## cubic antiperovskite Sr$_3$GeO
HSE06 hybrid DFT results
theoretical electronic band gap: 0.24 eV